First-principles data

- interfacial In dangling bond backed by two P and one O, with F added, in Al2O3 on In-terminated InP(001), InP side of interface 2 with Al2O3 (lower InP(001) face, cation-terminated), distance 0.3 Å: DFT-HSE06 (remark: one site in one model; the defect moves or rebonds away from this site; the site was built around H, so may be tight; a lower structure may be missing; the passivant also bonds to other atoms; not checked against measurements) F binding energy E_b (free-atom reference, E_F at the InP VBM, positive = bound) 3.83 eV, E_b vs. free F atom (E_F = E_v + E_g/2 in InP, > 0 if bound) 4.49 eV, fluorine binding energy referenced to the isolated atom in the n-type limit (Fermi energy at the CBM of InP, positive if favorable) 5.15 eV
- α-cristobalite SiO2(101) with 4.9 single silanols per nm², band of the symmetric Si-C stretch of CH3 bonded to Si (mixed with the symmetric Si-O stretch of O bonded to two Si; one mode per cell) at the reacting site before the step O-SiMe3* + BCl3 → O-BCl2* + SiMe3Cl (earlier: SiMe3(NMe2) binds at O-H and loses NMe2 as HNMe2), 1.6 nm² cell: rev-vdW-DF2 (remark: such values missed their lab check in r2SCAN+rVV10; less sure, as it couples to atoms that were held) harmonic frequency 579 1/cm
- SiH2Cl2 adsorbate on Si-terminated Mo3Si(110) bearing 5.9 I atoms nm⁻², lateral cell area: 1.35 nm²: optB88-vdW//rev-vdW-DF2 (remark: the same calculation in rev-vdW-DF2 missed its lab check on clean surfaces; an adsorbed state may be short-lived; it binds differently on the clean surface) change in adsorption energy relative to the clean surface (positive = weaker binding) 1.08 eV
- CF2/diamond(100)-2×1 (bare, symmetric dimers), 0.99 intact molecules per nm²: r²SCAN+rVV10 (remark: this method missed its lab check; a lower magnetic state wasn't used) adsorption energy, defined as E(adsorbate/surface) − E(surface) − E(free adsorbate) -3.75 eV
- OH/H-terminated GaAs(110) (one OH on each top-layer Ga, one H on each top-layer As), C atom (in C2H5Zn; bonded to 2 H, C and Zn) of the adsorbed product of the step O-H* + ZnEt2 → O-ZnEt* + C2H6, at a coverage of 0.74/nm²: PBEsol ΔSCF on r²SCAN+rVV10 geometries (remark: not checked against measurements; the surface is metastable, as it has a lower form; the product may have lower forms) core-level C 1s binding-energy shift relative to C bonded to 2 H, C and Zn in gaseous ZnEt2 -1.19 eV
- pristine Ni(111), ordered monolayer of the amine C6H7N (R-NH2 → RNH2*, R = phenyl), 3.85 × 10¹⁴ molecules/cm², 2 per cell: r²SCAN+rVV10 on rev-vdW-DF2 geometries (remark: this kind of calculation missed its lab check; such changes were mostly too negative) work function change upon coating -2.14 eV
- N on O's site near the interface of SiO2 on the polar faces of Al0.25Ga0.75N, 1.1 Å into the amorphous SiO2 from interface 1, the metal face, (0001), of Al0.25Ga0.75N against SiO2, at a site bonded to 1 Al + 1 Si: DFT-HSE06 (remark: one site in one model; this method missed its lab check) (+2/+1) charge transition level above the VBM of Al0.25Ga0.75N 0.63 eV, depth of the (+2/+1) level below the Al0.25Ga0.75N conduction band minimum 3.09 eV, E(+2/+1) − E_V, with E_V of amorphous SiO2 1.62 eV, E_CBM(a-SiO2) − ε(+2/+1) 5.85 eV, (+1/0) charge transition level above the VBM of Al0.25Ga0.75N 1.67 eV, depth of the (+1/0) level below the Al0.25Ga0.75N conduction band minimum 2.05 eV
- wurtzite AlN (space group P63mc), Ge on Al's site next to O on N's site, charge +1, spin 1/2, about Cs symmetry, nucleus: N with 1 Ge at 1.89 Å and 3 Al at 1.90 to 1.93 Å, 1.89 Å from the atom with the most spin, mean of 2 alike: DD-PBE0 on HSE06 geometries (remark: this charge is never the stable one) ¹⁴N Fermi contact hyperfine constant 24.4 MHz, axial part b of the ¹⁴N hyperfine interaction (A∥ = a_iso + 2b) 4.43 MHz, e²Qq/h (¹⁴N) 1.90 MHz, net spin within the atom's Voronoi cell 0.087 electrons
- bixbyite In2O3, magnesium replacing indium complexed with a vacancy on the indium sublattice, at In sites with 6 O neighbors (average 2.18 Å) and 6 O neighbors (average 2.19 Å), spin moment 4 μB in the +2 charge state and 3 μB in the +1 charge state: r²SCAN + one-dimensional multiphonon theory with HSE06 coupling (remark: the same atoms are lower as another defect; one charge would lose its carrier to a band; from an extrapolated curve; other routes probably dominate; such values missed their lab check badly, and real capture can be far faster) electron capture cross-section σ_n at room temperature via direct multiphonon emission, defect charge q = +2 before capture 2.8e-22 cm²
- the reaction N2H4* → NH2NH* + H* on Mo(110) precovered with 1.1 C6H6 per nm², 1.75 nm² cell: RPBE//rev-vdW-DF2 (remark: not checked against measurements) reaction energy for separately adsorbed reactants and products -1.27 eV
- wz-GaN:Sr,Si with 25% Sr and 25% Si as percentages of all cation sites, fully relaxed, single Ga24Sr12Si12N48 SQS, single domain: r²SCAN+rVV10 (remark: not checked against measurements) elastic tensor component C11 219 GPa, elastic tensor component C12 110 GPa, elastic tensor component C13 84 GPa, elastic tensor component C33 254 GPa, elastic tensor component C44 66 GPa
- ordinary Si-Si bond with 2 additional fluorine atoms close to the interface between SiO2 and Si0.75Ge0.25(001) coherently strained to Si, d_int = 1.5 Å (in Si0.75Ge0.25, from interface #1): TASK (remark: one site in one model; one charge is only metastable; includes a wider rearrangement of the stack; its depth differs with its charge; the same calculation in HSE06 missed its lab check) (+2/0) charge transition level above the VBM of Si0.75Ge0.25 -0.67 eV, (+1/0) charge transition level above the VBM of Si0.75Ge0.25 -1.10 eV
- zinc-blende AlAs (space group F-43m), C on As's site next to a vacancy of As, charge +2, Cs symmetry, local vibrational mode: the 8th highest of 8, mostly of atoms other than the defect's C, in a phonon gap: DFT-r2SCAN (remark: its lab check passed, but had no case like this; the structure may be metastable in r2SCAN) change in harmonic wavenumber when the defect's carbon-12 atom is replaced by carbon-13 -0.8 1/cm
- HfF4(100) slab, top Hf atom (originally bonded to 6 F) carrying 4 NH2 (the surface has 4 F fewer), A = 1.52 nm² per surface cell: r²SCAN+rVV10 net Bader charge on the Hf atom 2.69 e, Σq_Bader over the ligands -2.28 e, distance the Hf atom is displaced outwards 0.09 angstrom, shortest bond length between the Hf atom and the surface 2.09 angstrom, number of bonds still linking the Hf atom to the surface 2
- amorphous indium gallium zinc oxide with an atomic ratio of In:Ga:Zn = 1:3:2, Zn atom (bonded to 4 O; 3.55 Å from the defect) at interstitial H (charge -1; as a hydroxyl; nearest metals Ga at 2.4 Å, Zn at 2.5 Å, In at 2.6 Å, Zn at 2.8 Å and Zn at 2.8 Å): LAK on r²SCAN geometries (remark: such values missed their lab check; a learned potential made the glass; metals trap two of the electrons, and in HSE06 such forms are almost never as stable as charge +1) ⁶⁷Zn NMR quadrupolar coupling parameter C_Q 18.8 MHz
- CoSi2 (space group Fm-3m, no. 225), single additional Zn atom, having replaced one Co by kick-out, that Co pushed off its site: DFT-r2SCAN distance of the Zn defect from the nearest ideal Co lattice position 0.01 angstrom